| Formula | Space group | Case | Theory | Remark | Formation enthalpy [eV/atom] |
|---|---|---|---|---|---|
| LaHfPt2 | Amm2 | - | LDA | - | -0.98 |
| Mn3Ni3GeP2 | P-6 | - | PBE | - | -0.47 |
| ordered W0.5Mo0.5O3 | P4mm | - | PBE | doubtful: it includes the strain energy of another functional's geometry | -2.03 |
| ordered Mg0.75Zn0.25O | P-3m1 | P-3m1 order with 25% unlike pairs | PBE | - | -2.36 |
| K3TaNb2O9 | P4/mmm | - | PBEsol | - | -2.68 |
| Sn4C3Ge | R3m | - | LDA | - | 0.83 |
| SnMoCl4 | P2/m | - | MACE-MPA-0 (machine-learned potential) | doubtful: it includes the strain energy of another functional's geometry | -0.75 |
| CaZn2N2 | P2/m | - | PET-OMat-S (machine-learned potential) | - | -0.20 |